With PBE, we obtain for the (101) facet of BaMn2P2 (No. 139) (thickness t = 10.9 Å) a density of electronic states g(E) within roughly 0.2 eV on either side of the Fermi level of 0.696 states/eV per atom, a spin polarisation in the vicinity of the Fermi level of -35.74 % and a maximum site-projected spin moment of 2.895 Bohr magnetons. With PBEsol, we obtain for Ni2In3 (No. 164) a density of electronic states g(E) within roughly 0.2 eV on either side of the Fermi level of 0.353 states/eV per atom. With PBE, we obtain for the (001) facet of Co3Cu2 (No. 71) (thickness t = 19.0 Å) a density of electronic states g(E) within roughly 0.2 eV on either side of the Fermi level of 1.039 states/eV per atom, a spin polarisation in the vicinity of the Fermi level of -68.32 % and a maximum site-projected spin moment of 1.670 Bohr magnetons. Calculations on Ga2Al3 (No. 12) with PBEsol yield a density of electronic states g(E) within roughly 0.2 eV on either side of the Fermi level of 0.402 states/eV per atom. With PBE, we obtain for the (110) facet of Fe2PtNi (No. 47) (thickness t = 6.3 Å) a density of electronic states g(E) within roughly 0.2 eV on either side of the Fermi level of 0.815 states/eV per atom, a spin polarisation in the vicinity of the Fermi level of -69.98 % and a maximum site-projected spin moment of 2.926 Bohr magnetons. With PBE+D3(BJ), we obtain for a 2D sheet of HfSnSe4 (No. 12) (1 ML) a density of electronic states g(E) within roughly 0.2 eV on either side of the Fermi level of 0.193 states/eV per atom. Calculations on NiH (No. 225) with r2SCAN yield a density of electronic states g(E) within roughly 0.2 eV on either side of the Fermi level of 0.380 states/eV per atom and an average vF of 4.414 10⁵ m/s. Calculations on the (101) facet of Zr2Fe (No. 140) (thickness t = 10.4 Å) with PBEsol yield a density of electronic states g(E) within roughly 0.2 eV on either side of the Fermi level of 1.218 states/eV per atom.